amorphous phase of In-Ga-Zn-O with 1:3:2 cation stoichiometry, O atom (bonded to 2 Ga and 1 Zn; 3.08 Å from the defect) at an O vacancy holding one H (charge -1; as H on metal; the missing O was bonded to 3 Ga; nearest metals Ga at 1.6 Å, Ga at 1.8 Å, Ga at 2.1 Å, Ga at 3.4 Å and Ga at 3.6 Å)
functional: DFT-r2SCAN
remark: such values missed their lab check; a learned potential made the glass; metals trap two of the electrons, and in HSE06 such forms are almost never as stable as charge +1
¹⁷O quadrupole coupling C_Q (eQV_zz/h): 5.97 MHz
asymmetry parameter η of the electric field gradient tensor: 0.70

amorphous InGaZnO4 (cooled at 270 K/ps), Zn atom (bonded to 4 O; 3.77 Å from the defect) at interstitial H (charge +1; as a hydroxyl; nearest metals Ga at 2.3 Å, Ga at 2.7 Å, Zn at 2.7 Å, In at 2.8 Å and Zn at 3.0 Å)
functional: HSE06 on r2SCAN geometries
remark: such values missed their lab check; a learned potential made the glass
C_Q(⁶⁷Zn): -26.9 MHz

intermediate in the aqueous cleavage of the Si-O bond of Si(OSiH3)(CH3)2-OSiH3 (a cluster model of a low-k organosilicate) by HF2⁻, 3 further explicit waters, etchant at 1 mol/L, associative path; at this point: adduct
functional: ωB97M-V/SMD//B3LYP-D4
WBI of the Si–O bond to the leaving group: 0.41
IAO-derived charge of the silicon center: 1.69 e
leaving-oxygen IAO charge: -0.94 e
Wiberg index of the Si–F bond just formed: 0.41

adlayer of C₆H₆ on Al-terminated γ-TiAl(110), 1.83 nm² cell
functional: rev-vdW-DF2
Φ(θ = 2.2 nm⁻²): 3.87 eV
adsorbate Bader charge, averaged over the adlayer, at 2.2 adsorbates/nm²: -0.06 e
Φ(θ = 2.7 nm⁻²): 3.82 eV
adsorbate Bader charge, averaged over the adlayer, at 2.7 adsorbates/nm²: -0.05 e

gaseous GeCl2(SMe2), name: dichloro(dimethyl sulfide)germanium
functional: ωB97M-V without VV10//ωB97X-D3(BJ)
remark: not checked against measurements
isotropic static electronic polarizability: 16.5 Å³

elementary step CHNC(CH₃)NC* + * → CNC(CH₃)NC* + H* on Co(0001)
functional: RPBE//rev-vdW-DF2
Ea from the adsorbed reactant: 0.07 eV

amorphous oxide of Ga and Zn in the atomic ratio 2:1, O atom (bonded to 2 Ga and 1 Zn at 1.83 to 1.96 Å), defect-free, quenched sample 1
functional: HSE06 on r2SCAN geometries
remark: such values missed their lab check; a learned potential made the glass
¹⁷O quadrupole coupling C_Q (eQV_zz/h): 6.69 MHz

(2×2)-O/Ru(0001) (0.25 ML, hcp hollow), C atom (bonded to H, 2 C and Hf; one of 10 alike) of intact adsorbed HfCp2Me2, coverage 0.99 per nm²
functional: PBEsol ΔSCF on r2SCAN+rVV10 geometries
remark: its lab check passed, but had no case like this; at best metastable, as a reacted form is lower; the hole is probably overscreened in this small cell
Fermi-referenced C 1s XPS binding energy calibrated to a single measured peak: 285.28 eV